Relaxed structures from a DFT study of an adlayer of CuCp on Al/Cu-terminated θ-CuAl2(101)

They can include metastable forms and reference structures, such as a clean host or a free molecule. Learned potentials proposed many of the starting structures, and made any amorphous part.

A slab (Al64C40Cu40H40), relaxed in rev-vdW-DF2 with the first 40 atoms held:
184
Lattice="14.366 0 0 -5.9777 13.0633 0 0 0 25" pbc="T T F"
Al 4.841 0.175 6
Al 9.481 1.808 6
Al -0.245 3.441 6
Al 4.395 5.074 6
Al 9.035 6.707 6
Al -0.691 8.339 6
Al 3.949 9.972 6
Al 8.589 11.605 6
Cu 0.677 1.055 6.348
Cu 5.317 2.688 6.348
Cu 9.958 4.321 6.348
Cu 0.232 5.954 6.348
Cu 4.872 7.587 6.348
Cu 9.512 9.22 6.348
Cu -0.214 10.852 6.348
Cu 4.426 12.485 6.348
Al 12.49 0.901 6.696
Al 2.764 2.534 6.696
Al 7.404 4.167 6.696
Al -2.322 5.8 6.696
Al 2.318 7.433 6.696
Al 6.958 9.066 6.696
Al -2.768 10.699 6.696
Al 1.872 12.332 6.696
Al 7.045 1.556 7.896
Al 11.685 3.189 7.896
Al 1.959 4.822 7.896
Al 6.599 6.455 7.896
Al -3.127 8.088 7.896
Al 1.513 9.721 7.896
Al 6.153 11.353 7.896
Al -3.573 12.986 7.896
Cu 4.492 1.402 8.244
Cu 9.132 3.035 8.244
Cu -0.594 4.668 8.244
Cu 4.046 6.301 8.244
Cu 8.686 7.934 8.244
Cu -1.04 9.567 8.244
Cu 3.6 11.2 8.244
Cu 8.24 12.833 8.244
Al 10.026 0.639 8.605
Al 0.339 2.282 8.591
Al 4.94 3.905 8.604
Al 9.62 5.548 8.591
Al -0.145 7.171 8.604
Al 4.533 8.814 8.591
Al 9.135 10.436 8.605
Al -0.553 12.08 8.591
Al 12.471 0.898 9.713
Al 7.384 4.164 9.711
Al 2.299 7.43 9.712
Al -2.787 10.695 9.713
Al 2.756 2.476 9.767
Al -2.33 5.741 9.766
Al 6.95 9.007 9.766
Al 1.864 12.273 9.766
Cu 3.664 0.085 10.122
Cu -1.422 3.351 10.122
Cu 7.858 6.617 10.121
Cu 2.772 9.883 10.121
Cu 8.254 1.744 10.186
Cu 3.168 5.01 10.186
Cu -1.918 8.275 10.186
Cu 7.363 11.541 10.186
Al 10.423 3.157 10.361
Al 5.337 6.423 10.361
Al 0.252 9.689 10.361
Al -4.834 12.954 10.361
Al 5.705 1.5 10.527
Al 0.618 4.765 10.527
Al 9.899 8.031 10.528
Al 4.814 11.296 10.527
Al 10.025 0.611 11.575
Al 4.939 3.877 11.574
Al -0.146 7.144 11.574
Al 9.135 10.409 11.575
Al 0.226 2.176 11.681
Al 9.505 5.442 11.682
Al 4.42 8.708 11.681
Al -0.665 11.974 11.68
Cu 7.439 0.32 12.021
Cu 12.094 2.019 12.044
Cu 2.353 3.585 12.022
Cu 7.008 5.286 12.043
Cu -2.732 6.85 12.021
Cu 1.923 8.552 12.044
Cu 6.548 10.116 12.021
Cu -3.162 11.817 12.045
Al 7.481 2.95 12.245
Al 2.394 6.215 12.247
Al -2.69 9.48 12.248
Al 6.591 12.747 12.246
Al 2.864 1.217 12.254
Al 12.14 4.481 12.254
Al 7.055 7.748 12.253
Al 1.973 11.015 12.252
Cu 10.035 3.132 12.831
Cu 4.949 6.399 12.832
Cu -0.134 9.668 12.831
Cu -5.22 12.932 12.832
H 6.097 0.518 14.164
C 7.045 1.053 14.185
H 1.024 3.77 14.171
C 1.969 4.311 14.19
H 10.323 7.019 14.177
C -3.102 7.567 14.192
H 5.222 10.303 14.17
C 6.168 10.843 14.188
C 7.166 2.482 14.31
Cu 12.277 3.234 14.278
C 2.08 5.742 14.313
Cu 7.196 6.5 14.276
C -2.999 8.998 14.313
Cu 2.114 9.769 14.276
C 6.282 12.273 14.312
Cu -2.975 13.033 14.278
C 8.327 0.49 14.383
H 3.481 2.699 14.447
C 3.253 3.757 14.387
H -1.578 5.964 14.443
C -1.813 7.021 14.386
H 7.679 9.228 14.441
C 7.453 10.286 14.383
H 2.57 12.495 14.443
C 8.554 2.763 14.611
H 6.341 3.149 14.55
C 3.467 6.031 14.613
H 1.252 6.403 14.555
C -1.614 9.296 14.611
H -3.832 9.653 14.557
C 7.67 12.559 14.611
H 5.455 12.935 14.554
C 9.242 1.534 14.658
C 4.163 4.806 14.661
C -0.91 8.076 14.657
C 8.364 11.333 14.656
H 14.018 0.465 14.936
H 10.285 1.418 14.931
H 8.929 3.73 14.936
H 5.206 4.697 14.935
H 3.837 7.001 14.936
H 0.134 7.973 14.93
H -1.25 10.269 14.934
H -4.958 11.222 14.929
H 4.921 1.647 15.818
H 0.218 2.238 15.771
H -0.162 4.904 15.82
H 9.502 5.505 15.765
H 9.124 8.172 15.811
H 4.42 8.781 15.762
H 4.035 11.447 15.812
H -0.666 12.046 15.765
C -0.733 2.739 15.937
C 8.552 6.008 15.933
C 3.469 9.281 15.932
C -1.619 12.543 15.934
C 4.154 0.891 15.961
C -0.932 4.151 15.962
C 8.353 7.419 15.957
C 3.267 10.692 15.958
C 2.797 1.131 16.321
C 12.389 2.121 16.269
C 12.076 4.397 16.315
C 7.309 5.39 16.27
C 6.997 7.666 16.316
C 2.229 8.66 16.272
C 1.911 10.935 16.321
C -2.859 11.92 16.27
H 12.22 1.055 16.396
H 7.14 4.324 16.399
H 11.624 5.377 16.446
H 2.063 7.594 16.399
H 6.545 8.646 16.448
H -3.024 10.853 16.396
H 2.342 2.109 16.455
C 11.438 3.149 16.508
C 6.359 6.419 16.512
C 1.277 9.686 16.517
H 1.457 11.914 16.456
C -3.813 12.945 16.515
H 10.403 3.002 16.81
H 5.326 6.273 16.817
H 0.245 9.537 16.825
H -4.846 12.793 16.819

A slab (Al64C40Cu40H40), relaxed in rev-vdW-DF2 with the first 40 atoms held:
184
Lattice="14.366 0 0 -5.9777 13.0633 0 0 0 25" pbc="T T F"
Al 4.841 0.175 6
Al 9.481 1.808 6
Al -0.245 3.441 6
Al 4.395 5.074 6
Al 9.035 6.707 6
Al -0.691 8.339 6
Al 3.949 9.972 6
Al 8.589 11.605 6
Cu 0.677 1.055 6.348
Cu 5.317 2.688 6.348
Cu 9.958 4.321 6.348
Cu 0.232 5.954 6.348
Cu 4.872 7.587 6.348
Cu 9.512 9.22 6.348
Cu -0.214 10.852 6.348
Cu 4.426 12.485 6.348
Al 12.49 0.901 6.696
Al 2.764 2.534 6.696
Al 7.404 4.167 6.696
Al -2.322 5.8 6.696
Al 2.318 7.433 6.696
Al 6.958 9.066 6.696
Al -2.768 10.699 6.696
Al 1.872 12.332 6.696
Al 7.045 1.556 7.896
Al 11.685 3.189 7.896
Al 1.959 4.822 7.896
Al 6.599 6.455 7.896
Al -3.127 8.088 7.896
Al 1.513 9.721 7.896
Al 6.153 11.353 7.896
Al -3.573 12.986 7.896
Cu 4.492 1.402 8.244
Cu 9.132 3.035 8.244
Cu -0.594 4.668 8.244
Cu 4.046 6.301 8.244
Cu 8.686 7.934 8.244
Cu -1.04 9.567 8.244
Cu 3.6 11.2 8.244
Cu 8.24 12.833 8.244
Al 10.016 0.649 8.594
Al 0.339 2.29 8.595
Al 4.93 3.915 8.594
Al 9.619 5.556 8.595
Al -0.156 7.181 8.594
Al 4.533 8.822 8.595
Al 9.124 10.447 8.594
Al -0.553 12.088 8.595
Al 12.465 0.903 9.724
Al 7.38 4.169 9.724
Al 2.294 7.434 9.723
Al -2.792 10.7 9.723
Al 2.776 2.471 9.802
Al -2.31 5.737 9.802
Al 6.971 9.003 9.802
Al 1.885 12.269 9.801
Cu 3.651 0.073 10.127
Cu -1.435 3.339 10.127
Cu 7.845 6.604 10.127
Cu 2.759 9.87 10.126
Cu 8.235 1.789 10.254
Al 10.414 3.257 10.299
Cu 3.149 5.054 10.254
Al 5.328 6.522 10.299
Cu -1.937 8.32 10.254
Al 0.242 9.787 10.299
Cu 7.344 11.586 10.254
Al -4.844 13.054 10.299
Al 5.693 1.42 10.524
Al 0.607 4.686 10.524
Al 9.887 7.952 10.524
Al 4.801 11.218 10.524
Al 9.967 0.58 11.514
Al 4.881 3.846 11.514
Al -0.205 7.113 11.514
Al 9.076 10.378 11.514
Cu 11.98 2.002 12.023
Al 0.06 2.295 11.986
Cu 6.894 5.268 12.023
Al 9.34 5.562 11.988
Cu 1.81 8.533 12.022
Al 4.256 8.826 11.984
Cu -3.277 11.8 12.022
Al -0.83 12.091 11.984
Cu 7.405 0.287 12.055
Cu 2.319 3.553 12.055
Cu -2.766 6.82 12.055
Cu 6.514 10.085 12.055
Al 2.652 1.165 12.296
Al 7.208 2.891 12.312
Al 11.932 4.431 12.296
Al 2.121 6.157 12.313
Al 6.847 7.696 12.296
Al -2.962 9.424 12.313
Al 1.762 10.962 12.295
Al 6.317 12.689 12.313
Cu 9.742 3.038 12.578
Cu 4.655 6.304 12.577
Cu -0.427 9.57 12.58
Cu -5.515 12.835 12.578
Cu 12.882 3.101 14.084
Cu 7.797 6.367 14.085
Cu 2.715 9.631 14.082
Cu -2.372 12.898 14.082
C 8.614 0.507 14.336
C 7.278 0.949 14.296
H 3.852 2.737 14.35
C 3.529 3.774 14.336
C 2.192 4.214 14.296
H -1.231 6.004 14.35
C -1.554 7.04 14.337
C -2.89 7.482 14.296
H 8.05 9.271 14.35
C 7.726 10.307 14.336
C 6.388 10.746 14.296
H 6.391 0.324 14.373
C 7.27 2.39 14.397
H 1.306 3.589 14.373
C 2.183 5.655 14.397
H 10.589 6.857 14.373
C -2.898 8.922 14.397
H 5.502 10.12 14.373
C 6.379 12.187 14.397
H 2.959 12.534 14.35
C 9.459 1.638 14.503
C 8.656 2.796 14.547
C 4.373 4.905 14.503
C 3.57 6.062 14.547
C -0.709 8.171 14.504
C -1.512 9.329 14.548
C 8.569 11.439 14.503
C 7.764 12.595 14.547
H 10.529 1.617 14.683
H 5.443 4.884 14.682
H 0.361 8.15 14.685
H -4.727 11.419 14.684
H 14.06 0.527 14.842
H 6.432 2.97 14.784
H 8.975 3.791 14.842
H 1.346 6.235 14.785
H 3.888 7.057 14.842
H -3.736 9.503 14.785
H -1.194 10.324 14.844
H 5.541 12.766 14.784
H 5.108 1.558 15.776
H 0.023 4.824 15.779
H 9.307 8.09 15.778
H 4.218 11.354 15.776
C 4.324 0.816 15.884
H 0.393 2.152 15.948
C -0.762 4.082 15.886
H 9.677 5.418 15.947
C 8.522 7.348 15.885
H 4.59 8.683 15.947
C 3.433 10.612 15.884
H -0.496 11.951 15.947
C -0.567 2.663 15.972
C 8.717 5.929 15.972
C 3.63 9.193 15.972
C -1.457 12.46 15.972
C 2.964 1.082 16.204
C 12.244 4.349 16.203
C 7.161 7.615 16.201
C 2.073 10.878 16.205
H 2.518 2.072 16.256
C 12.545 2.084 16.34
C 7.463 5.349 16.338
H 11.798 5.339 16.254
C 2.377 8.614 16.344
H 6.715 8.605 16.251
C -2.709 11.881 16.343
H 1.627 11.868 16.256
H 12.367 1.028 16.527
C 11.605 3.124 16.491
H 7.285 4.293 16.525
C 6.522 6.389 16.488
H 2.2 7.557 16.533
C 1.436 9.653 16.496
H -2.886 10.824 16.532
C -3.651 12.92 16.496
H 10.561 3 16.772
H 5.478 6.265 16.768
H 0.394 9.529 16.781
H -4.693 12.796 16.78

A slab (Al64C40Cu40H40), relaxed in rev-vdW-DF2 with the first 40 atoms held:
184
Lattice="14.366 0 0 -5.9777 13.0633 0 0 0 25" pbc="T T F"
Al 4.841 0.175 6
Al 9.481 1.808 6
Al -0.245 3.441 6
Al 4.395 5.074 6
Al 9.035 6.707 6
Al -0.691 8.339 6
Al 3.949 9.972 6
Al 8.589 11.605 6
Cu 0.677 1.055 6.348
Cu 5.317 2.688 6.348
Cu 9.958 4.321 6.348
Cu 0.232 5.954 6.348
Cu 4.872 7.587 6.348
Cu 9.512 9.22 6.348
Cu -0.214 10.852 6.348
Cu 4.426 12.485 6.348
Al 12.49 0.901 6.696
Al 2.764 2.534 6.696
Al 7.404 4.167 6.696
Al -2.322 5.8 6.696
Al 2.318 7.433 6.696
Al 6.958 9.066 6.696
Al -2.768 10.699 6.696
Al 1.872 12.332 6.696
Al 7.045 1.556 7.896
Al 11.685 3.189 7.896
Al 1.959 4.822 7.896
Al 6.599 6.455 7.896
Al -3.127 8.088 7.896
Al 1.513 9.721 7.896
Al 6.153 11.353 7.896
Al -3.573 12.986 7.896
Cu 4.492 1.402 8.244
Cu 9.132 3.035 8.244
Cu -0.594 4.668 8.244
Cu 4.046 6.301 8.244
Cu 8.686 7.934 8.244
Cu -1.04 9.567 8.244
Cu 3.6 11.2 8.244
Cu 8.24 12.833 8.244
Al 10.026 0.641 8.604
Al 0.336 2.283 8.591
Al 4.941 3.903 8.607
Al 9.617 5.549 8.591
Al -0.145 7.176 8.603
Al 4.53 8.815 8.596
Al 9.123 10.44 8.596
Al -0.543 12.08 8.589
Al 12.468 0.901 9.718
Al 7.384 4.162 9.722
Al 2.296 7.429 9.716
Al -2.785 10.691 9.702
Al 2.769 2.458 9.782
Al -2.33 5.745 9.767
Al 6.954 9.019 9.77
Al 1.867 12.271 9.774
Cu 3.681 0.069 10.111
Cu -1.429 3.35 10.116
Cu 7.85 6.618 10.121
Cu 2.754 9.886 10.131
Cu 8.235 1.743 10.188
Cu 3.17 4.998 10.19
Cu -1.913 8.282 10.191
Cu 7.359 11.582 10.241
Al -4.804 12.976 10.285
Al 10.42 3.158 10.363
Al 5.332 6.431 10.368
Al 0.209 9.757 10.385
Al 0.626 4.756 10.524
Al 9.91 8.008 10.518
Al 4.795 11.277 10.514
Al 5.687 1.479 10.553
Al 9.117 10.361 11.531
Al 9.969 0.639 11.584
Al 4.949 3.882 11.58
Al -0.14 7.134 11.559
Al 0.214 2.19 11.659
Al 9.516 5.45 11.675
Al 4.397 8.716 11.723
Al -0.785 12.035 11.933
Cu 7.406 0.315 12.031
Cu 2.36 3.556 12.028
Cu -2.721 6.855 12.026
Cu 1.91 8.542 12.036
Cu 6.528 10.107 12.032
Cu -3.255 11.805 11.992
Cu 12.091 2.014 12.051
Cu 7.021 5.284 12.057
Al 12.171 4.485 12.244
Al 2.407 6.208 12.243
Al 2.737 1.16 12.272
Al 7.475 2.94 12.266
Al 7.054 7.75 12.254
Al -2.7 9.496 12.253
Al 1.897 11.01 12.27
Al 6.339 12.695 12.293
Cu -5.486 12.827 12.581
Cu 10.053 3.179 12.836
Cu 4.955 6.396 12.836
Cu -0.152 9.614 12.851
Cu -2.35 12.837 14.051
C 7.177 1.003 14.24
H 1.032 3.739 14.174
C 1.982 4.271 14.191
H 10.281 7.078 14.157
C -3.129 7.598 14.18
H 6.252 0.429 14.258
C 7.244 2.436 14.345
Cu 12.339 3.25 14.274
C 2.103 5.701 14.299
Cu 7.192 6.527 14.284
C -2.983 9.026 14.319
Cu 2.138 9.735 14.265
H 5.478 10.12 14.336
C 6.354 10.765 14.28
C 8.483 0.491 14.403
C 3.261 3.708 14.4
H -1.657 5.947 14.425
C -1.857 7.01 14.362
H 8.039 9.326 14.395
C 7.699 10.356 14.361
C 6.314 12.205 14.375
H 2.77 12.503 14.438
H 3.485 2.649 14.46
H 1.278 6.367 14.543
C 8.517 11.508 14.532
C 7.685 12.646 14.547
C 8.627 2.772 14.615
H 6.399 3.069 14.608
C 3.491 5.983 14.602
C -0.92 8.034 14.645
C -1.587 9.275 14.618
H -3.789 9.701 14.603
C 9.362 1.568 14.651
C 4.177 4.753 14.666
H 5.449 12.773 14.714
H 13.957 0.593 14.819
H -4.786 11.515 14.757
H 10.416 1.49 14.894
H 8.967 3.753 14.937
H 5.222 4.64 14.932
H 3.861 6.952 14.927
H 0.119 7.896 14.925
H -1.199 10.229 14.966
H 4.954 1.565 15.741
H 0.259 2.277 15.793
H -0.14 4.945 15.812
H 9.506 5.505 15.809
H 9.168 8.172 15.841
H 4.432 8.674 15.766
H 4.119 11.346 15.797
C 4.201 0.794 15.883
C -0.695 2.776 15.945
C 3.493 9.199 15.924
C 3.329 10.614 15.938
H -0.536 11.979 15.891
C -0.904 4.188 15.963
C 8.559 6.02 15.956
C 8.382 7.433 15.966
C -1.518 12.442 15.959
C 2.864 1.008 16.324
C 12.434 2.153 16.294
C 12.107 4.426 16.332
C 7.3 5.422 16.262
C 7.02 7.705 16.282
C 2.234 8.613 16.257
C 1.977 10.896 16.286
H 12.274 1.086 16.428
H 2.379 1.978 16.412
H 7.113 4.359 16.395
H 2.04 7.552 16.39
H 6.584 8.694 16.396
C -2.714 11.821 16.435
H 1.553 11.889 16.413
C 11.48 3.176 16.539
H 11.649 5.403 16.461
C 6.357 6.467 16.47
C 1.308 9.665 16.488
H -2.844 10.759 16.63
C -3.675 12.826 16.665
H 10.448 3.024 16.846
H 5.316 6.336 16.755
H 0.271 9.545 16.791
H -4.689 12.665 17.029

A slab (Al64C45Cu41H45), relaxed in rev-vdW-DF2 with the first 40 atoms held:
195
Lattice="14.366 0 0 -5.9777 13.0633 0 0 0 25" pbc="T T F"
Al 4.841 0.175 6
Al 9.481 1.808 6
Al -0.245 3.441 6
Al 4.395 5.074 6
Al 9.035 6.707 6
Al -0.691 8.339 6
Al 3.949 9.972 6
Al 8.589 11.605 6
Cu 0.677 1.055 6.348
Cu 5.317 2.688 6.348
Cu 9.958 4.321 6.348
Cu 0.232 5.954 6.348
Cu 4.872 7.587 6.348
Cu 9.512 9.22 6.348
Cu -0.214 10.852 6.348
Cu 4.426 12.485 6.348
Al 12.49 0.901 6.696
Al 2.764 2.534 6.696
Al 7.404 4.167 6.696
Al -2.322 5.8 6.696
Al 2.318 7.433 6.696
Al 6.958 9.066 6.696
Al -2.768 10.699 6.696
Al 1.872 12.332 6.696
Al 7.045 1.556 7.896
Al 11.685 3.189 7.896
Al 1.959 4.822 7.896
Al 6.599 6.455 7.896
Al -3.127 8.088 7.896
Al 1.513 9.721 7.896
Al 6.153 11.353 7.896
Al -3.573 12.986 7.896
Cu 4.492 1.402 8.244
Cu 9.132 3.035 8.244
Cu -0.594 4.668 8.244
Cu 4.046 6.301 8.244
Cu 8.686 7.934 8.244
Cu -1.04 9.567 8.244
Cu 3.6 11.2 8.244
Cu 8.24 12.833 8.244
Al 9.988 0.649 8.569
Al 0.301 2.282 8.575
Al 4.922 3.919 8.569
Al 9.561 5.525 8.623
Al -0.131 7.189 8.563
Al 9.126 10.425 8.602
Al -0.561 12.072 8.594
Al 4.577 8.82 8.654
Al 12.425 0.862 9.714
Al 2.746 2.484 9.746
Al 7.322 4.125 9.735
Al -2.33 5.795 9.737
Al 2.307 7.402 9.694
Al -2.78 10.66 9.75
Al 1.876 12.267 9.834
Al 6.993 8.982 10.039
Cu 3.162 4.987 10.145
Cu -1.861 8.275 10.107
Cu 7.381 11.463 10.128
Cu 3.666 0.076 10.188
Cu 8.215 1.758 10.185
Cu -1.444 3.383 10.172
Cu 7.812 6.587 10.2
Cu 2.81 9.916 10.22
Al 10.436 3.207 10.316
Al 9.979 8.037 10.314
Al 5.65 1.576 10.529
Al 0.532 4.893 10.537
Al 5.291 6.491 10.462
Al 0.216 9.725 10.51
Al 4.91 11.354 10.514
Al -4.847 12.876 10.478
Al 10.017 0.593 11.454
Al 0.276 2.156 11.475
Al 9.467 5.486 11.67
Al 4.6 8.878 11.734
Al -0.282 7.234 11.843
Al 9.035 10.411 11.759
Al -0.711 11.898 11.827
Al 4.63 3.865 11.915
Cu 7.351 0.317 12.046
Cu 2.172 3.627 12.004
Cu 6.773 5.202 12.03
Cu -2.757 6.888 11.988
Cu 1.936 8.5 11.958
Cu 12.046 1.979 12.055
Cu -3.22 11.792 12.065
Al 7.176 12.853 12.148
Al -2.759 9.37 12.23
Al 3.019 1.315 12.313
Al 7.282 2.82 12.34
Al 12.114 4.571 12.267
Al 2.212 6.125 12.252
Cu 6.544 10.346 12.37
Al 1.994 11.011 12.503
Cu 9.73 3.113 12.57
Cu 9.483 7.972 12.635
Cu 4.626 6.676 12.843
H 7.541 7.572 13.391
H 4.54 11.771 13.539
Cu -1.645 8.015 13.892
Cu 5.782 3.717 14.032
Cu -1.805 10.728 13.979
C 3.631 11.794 14.138
Cu 0.282 12.191 14.079
Cu 3.33 3.038 14.163
C 8.246 7.592 14.246
H -0.75 2.212 14.28
C 12.645 2.698 14.254
H 0.925 3.945 14.342
Cu 7.232 11.816 14.286
C 11.401 2.065 14.405
C 12.433 4.123 14.362
H 9.247 0.9 14.511
H 11.266 0.994 14.498
H 1.284 1.266 14.516
H 3.257 9.606 14.504
C 10.395 3.073 14.646
H -1.145 4.844 14.562
H 1.028 8.684 14.645
C 2.924 10.639 14.599
H -3.563 12.28 14.629
C 11.049 4.328 14.65
H 5.829 5.911 14.746
H 8.943 9.715 14.681
C 3.013 12.93 14.695
H 10.576 5.294 14.823
H 8.099 5.451 14.819
Al 6.472 9.452 14.811
H 4.674 0.574 14.86
H 3.192 5.529 14.946
H 9.389 2.899 15.028
H 0.332 6.135 15.017
C 5.088 6.68 14.98
C 8.38 6.469 15.091
C 0.109 8.348 15.116
C 8.522 8.784 15.077
C 1.425 3.432 15.166
C 3.733 6.43 15.232
H 6.685 1.75 15.347
C 1.583 1.997 15.27
C -0.272 6.994 15.301
C -2.778 12.025 15.346
C 1.894 11.091 15.485
C 1.962 12.504 15.539
C -1.503 12.738 15.458
C 5.475 7.888 15.737
C -0.918 9.179 15.674
C 6.352 2.692 15.78
H -0.813 10.232 15.94
H 4.143 2.331 16.02
C 4.952 3.077 15.976
C -1.529 6.977 15.988
C 3.227 7.443 16.103
H 1.278 10.455 16.114
H 7.406 0.08 16.234
H 13.674 0.841 16.246
C -1.924 8.306 16.209
H -2.076 6.091 16.299
H 8.717 11.454 16.35
C 7.654 11.688 16.336
C 8.807 6.894 16.362
H 6.374 7.725 16.366
C 8.911 8.289 16.353
C 7.117 12.989 16.367
C 1.587 3.962 16.479
H 2.202 7.515 16.461
C 4.268 8.272 16.456
C 1.854 1.696 16.628
C 7.145 3.554 16.57
C 6.564 10.751 16.629
C -3.01 11.387 16.578
H 8.229 3.516 16.666
H -2.834 8.625 16.704
C 5.737 12.898 16.729
H 11.034 0.678 16.832
H 1.521 5.014 16.754
H -3.864 10.759 16.82
C -1.051 12.534 16.798
C 4.974 4.168 16.914
C 5.408 11.567 16.909
H 2.055 0.706 17.03
H 9.005 6.245 17.215
H 9.271 8.902 17.18
H 4.198 9.102 17.156
H 6.761 9.826 17.183
H 4.419 11.2 17.175
C 6.291 4.45 17.259
H 4.09 4.672 17.293
H -0.168 12.973 17.255
C 1.851 2.899 17.358
C -1.946 11.688 17.456
H 6.615 5.239 17.936
H 2.071 2.994 18.42
H -1.835 11.315 18.474

A slab (Al64C45Cu41H45), relaxed in rev-vdW-DF2 with the first 40 atoms held:
195
Lattice="14.366 0 0 -5.9777 13.0633 0 0 0 25" pbc="T T F"
Al 4.841 0.175 6
Al 9.481 1.808 6
Al -0.245 3.441 6
Al 4.395 5.074 6
Al 9.035 6.707 6
Al -0.691 8.339 6
Al 3.949 9.972 6
Al 8.589 11.605 6
Cu 0.677 1.055 6.348
Cu 5.317 2.688 6.348
Cu 9.958 4.321 6.348
Cu 0.232 5.954 6.348
Cu 4.872 7.587 6.348
Cu 9.512 9.22 6.348
Cu -0.214 10.852 6.348
Cu 4.426 12.485 6.348
Al 12.49 0.901 6.696
Al 2.764 2.534 6.696
Al 7.404 4.167 6.696
Al -2.322 5.8 6.696
Al 2.318 7.433 6.696
Al 6.958 9.066 6.696
Al -2.768 10.699 6.696
Al 1.872 12.332 6.696
Al 7.045 1.556 7.896
Al 11.685 3.189 7.896
Al 1.959 4.822 7.896
Al 6.599 6.455 7.896
Al -3.127 8.088 7.896
Al 1.513 9.721 7.896
Al 6.153 11.353 7.896
Al -3.573 12.986 7.896
Cu 4.492 1.402 8.244
Cu 9.132 3.035 8.244
Cu -0.594 4.668 8.244
Cu 4.046 6.301 8.244
Cu 8.686 7.934 8.244
Cu -1.04 9.567 8.244
Cu 3.6 11.2 8.244
Cu 8.24 12.833 8.244
Al 10.014 0.655 8.576
Al 0.3 2.28 8.585
Al 4.92 3.917 8.56
Al 9.566 5.529 8.612
Al -0.121 7.182 8.559
Al 4.559 8.809 8.636
Al 9.118 10.424 8.597
Al -0.551 12.074 8.601
Al 2.744 2.491 9.742
Al 7.32 4.119 9.726
Al -2.343 5.791 9.74
Al 2.307 7.397 9.693
Al -2.805 10.695 9.7
Al 12.452 0.874 9.758
Al 1.898 12.284 9.833
Al 6.989 8.98 9.967
Cu 3.164 4.982 10.131
Cu -1.872 8.244 10.059
Cu 7.378 11.508 10.106
Cu 3.675 0.099 10.184
Cu 8.224 1.759 10.185
Cu -1.441 3.39 10.189
Cu 7.814 6.581 10.18
Cu 2.795 9.92 10.22
Al 10.445 3.204 10.323
Al 5.648 1.62 10.518
Al 0.55 4.897 10.542
Al 5.293 6.442 10.463
Al 9.905 8.078 10.516
Al 0.204 9.743 10.489
Al 4.88 11.376 10.475
Al -4.862 12.911 10.496
Al 10.036 0.618 11.466
Al 0.269 2.161 11.505
Al 9.493 5.505 11.625
Al 4.57 8.824 11.659
Al 9.09 10.44 11.677
Al -0.268 7.204 11.829
Al -0.71 11.945 11.835
Al 4.637 3.898 11.925
Cu 1.903 8.507 11.942
Cu 7.339 0.338 12.039
Cu 2.177 3.649 12.003
Cu 6.821 5.213 12.028
Cu -2.768 6.937 11.991
Cu 12.072 1.972 12.101
Al -2.242 9.509 12.088
Cu 6.526 10.326 12.136
Cu -3.212 11.829 12.06
Al 3.006 1.334 12.315
Al 7.285 2.828 12.344
Al 12.122 4.605 12.27
Al 2.325 6.155 12.251
Al 7.04 12.765 12.262
Al 1.977 11.03 12.478
Cu 9.742 3.161 12.585
Cu 4.774 6.701 12.912
H 8.106 7.758 12.979
Cu 10.156 8.565 13.129
H 4.482 11.561 13.459
Cu 5.796 3.785 14.033
Cu -1.794 8.077 13.981
C 8.21 7.795 14.077
Al 6.329 8.884 14.079
Cu -1.872 10.807 14.051
C 3.586 11.678 14.069
Cu 0.277 12.228 14.084
Cu 3.339 3.071 14.158
H -0.712 2.297 14.305
C 12.668 2.752 14.262
H 0.922 4.034 14.339
Cu 6.914 11.411 14.337
H 9.394 0.82 14.366
C 11.449 2.077 14.426
C 12.409 4.172 14.356
H 8.016 5.613 14.541
H 0.947 8.781 14.528
H 3.051 9.549 14.528
H 11.357 1.006 14.559
H 1.317 1.365 14.568
H -1.195 4.912 14.58
C 2.806 10.606 14.604
C 3.078 12.884 14.599
C 10.407 3.052 14.655
C 11.016 4.33 14.65
H 8.825 9.946 14.662
H -3.545 12.415 14.712
H 10.514 5.28 14.827
H 4.738 0.643 14.87
H 5.85 5.826 14.94
H 0.302 6.218 14.895
C 8.31 6.61 14.872
C 8.836 8.876 14.882
H 9.413 2.839 15.049
H 3.174 5.617 15.033
C 5.141 6.645 15.074
C 0.074 8.426 15.067
C 1.426 3.545 15.173
C -0.286 7.065 15.243
H 6.822 1.897 15.338
C 1.651 2.118 15.285
C 3.76 6.496 15.296
C -2.748 12.137 15.408
C 1.843 11.172 15.495
C 2.025 12.578 15.488
C -1.454 12.822 15.487
C 5.561 7.9 15.732
C -0.909 9.236 15.723
C 6.457 2.825 15.776
H 4.262 2.37 16.034
C 5.048 3.137 16.02
C -1.493 7.024 16.015
H -0.809 10.289 15.99
C 8.833 6.942 16.119
C 3.297 7.593 16.069
C 9.126 8.326 16.136
H 8.832 11.835 16.086
H 7.531 0.224 16.161
H 1.205 10.611 16.171
C 7.765 12.026 16.186
H -2.014 6.129 16.345
H 6.516 7.897 16.283
C -1.867 8.349 16.306
H 13.719 1.177 16.402
H 2.268 7.75 16.388
C 4.375 8.413 16.364
C 6.733 11.036 16.419
C 13.18 0.234 16.455
C 1.582 4.096 16.474
C 7.228 3.718 16.559
H 8.316 3.738 16.619
C 1.944 1.846 16.651
H 1.478 5.147 16.738
H 6.934 9.994 16.657
C -2.969 11.516 16.655
C 5.56 11.757 16.838
C -0.974 12.616 16.814
C 11.833 0.054 16.86
H -2.732 8.656 16.882
H -3.845 10.933 16.929
C 5.038 4.209 16.974
H 8.977 6.256 16.952
H 9.473 8.891 16.999
H 4.336 9.315 16.968
H 2.174 0.867 17.065
H 11.138 0.852 17.117
H 4.593 11.324 17.081
H -0.065 13.03 17.241
C 6.351 4.553 17.288
C 1.897 3.052 17.364
H 4.14 4.663 17.381
C -1.876 11.798 17.502
H 6.652 5.349 17.968
H 2.115 3.167 18.425
H -1.75 11.433 18.52
